DFT results

Formula, Space group, Case, Functional, Remark, Result
ZnPSeS2, P-1, -, HSE06+D3, -, computed band gap 2.93 eV
TiIrCoAl, "F-43m, #216", at 8 GPa, r2SCAN+rVV10, -, net magnetic moment 0.25 μB per atom
YScZn2, Fm-3m, -, r2SCAN, -, "density of states within about 0.2 eV of the Fermi level 0.854 states/eV per atom; mean Fermi velocity 3.570 10⁵ m/s; Drude plasma energy (mean over directions) 4.187 eV; resistivity times mean free path, ρλ (mean over directions) 12.18 10⁻¹⁶ Ω m²"
In4BP2Sb3, "R3m, #160", -, r2SCAN, -, density 5.342 g/cm³; mean distance to the nearest neighbour 2.516 Å; lattice constant a 4.265 Å; lattice constant c 53.12 Å; mean distance from the B site to its first shell of neighbours 1.962 Å
KCuGaBO4, "I-4, #82", -, r2SCAN+D4, -, computed band gap 1.03 eV
Fe4Al3, I4/mmm, +4.5% uniaxial strain along [001], r2SCAN+SOC, -, "density of states within about 0.2 eV of the Fermi level 0.460 states/eV per atom; largest spin moment on one atom 2.593 μB; largest orbital moment on one atom, in size 0.050 μB"
LuAlO3 (LuAP), "P21/m, #11", -, TPSS, doubtful: it includes the strain energy of another functional's geometry, formation energy -3.38 eV per atom
CsCl-type IrAl, -, -, r2SCAN+rVV10, -, volume 13.4 Å³ per atom
Pd3Pt5In4, "P-1, #2", -, SCAN+rVV10, -, computed band gap 0.00 eV
Mg6Ga2N, Fm-3m, -, WC, -, density of states within about 0.2 eV of the Fermi level 0.439 states/eV per atom
Li2NaTaS4, "P-42m, #111", under biaxial strain of +4.5% in the (001) plane, r2SCAN, -, lowest optical phonon at the zone centre (negative if imaginary) 66.07 cm⁻¹; mean electronic relative permittivity 2.495; long-wavelength refractive index (mean over directions) 1.579; birefringence (extraordinary less ordinary index) -0.070
GaAl3N4, "Cm, #8", under biaxial strain of -1% in the (001) plane, PET-OMAD-S (machine-learned potential), -, volume 10.6 Å³ per atom
LiAlS2, P63/mmc, -, LDA, -, mean electron effective mass 0.49 electron masses
Au5Cu, "P-62m, #189", -, r2SCAN+SOC, -, volume 16.5 Å³ per atom
LuAu4, "I4/mmm, #139", -, vdW-DF-cx, -, density of states within about 0.2 eV of the Fermi level 0.377 states/eV per atom
Cr2MoVN4, P3m1, -, r2SCAN, -, density of states within about 0.2 eV of the Fermi level 0.515 states/eV per atom
SrCr2C2, I4/mmm, -0.5% biaxial strain in the (001) plane, vdW-DF-cx, -, "density of states within about 0.2 eV of the Fermi level 0.890 states/eV per atom; spin polarisation near the Fermi level -3.42 %; largest spin moment on one atom 0.345 μB; energy relative to the unstrained cell -0.075 meV/atom; mean in-plane stress, positive in tension -0.874 GPa"
Co8N, "Fm-3m, #225", [001]–[110] shear strain: +3%, SevenNet-0 (machine-learned potential), -, lowest optical phonon at the zone centre (negative if imaginary) 113.4 cm⁻¹
AuAlS2, "C2, #5", -, PET-OMAD-S (machine-learned potential), -, formation energy -0.65 eV per atom
BaAlP2O8, "P-3m1, #164", -, LDA, -, formation energy -2.92 eV per atom
LiNbO2, P63/mmc, "+3% uniaxial strain along [11-20], other dimensions held", HSE06, -, computed band gap 2.10 eV
SrCaAuP, "F-43m, #216", -, evGW0@r2SCAN, -, computed smallest direct gap 1.068 eV
chalcopyrite-type zinc silicon phosphide, -, under biaxial strain of +0.5% in the (001) plane, PBEsol, -, volume 18.8 Å³ per atom
KNaS, Pnma, -, r2SCAN, -, lowest optical phonon at the zone centre (negative if imaginary) -91.65 cm⁻¹
NiAuPb2, "P-3m1, #164", -, PBEsol, -, elastic Debye temperature 175.6 K
K2Se2P2TeS, "P1, #1", -, PBEsol, -, formation energy -0.48 eV per atom
In5GaAs2Sb4, "C2, #5", under biaxial strain of +1.5% in the (001) plane, r2SCAN, -, lowest optical phonon at the zone centre (negative if imaginary) 44.41 cm⁻¹
Na2SrAsF, "P4/mmm, #123", -, PET-MAD-S 1.6 (machine-learned potential), -, elastic constant C44 26.09 GPa; Poisson's ratio (Hill average) 0.191; longitudinal speed of sound in a polycrystal 4.922 km/s; transverse speed of sound in a polycrystal 3.043 km/s; elastic Debye temperature 362.8 K
Cd3ZnTe4, I-42m, -, DD-RSH-CAM, -, computed smallest direct gap 1.832 eV
Sc2SiGe, Amm2, -, HSE06, -, bulk modulus 104 GPa
Zr2Pt2GaP, "I-42d, #122", -, r2SCAN, -, formation energy -1.13 eV per atom
Au2AgInSb, "P3m1, #156", -, r2SCAN, -, "resistivity times mean free path, ρλ (along c) 14.64 10⁻¹⁶ Ω m²"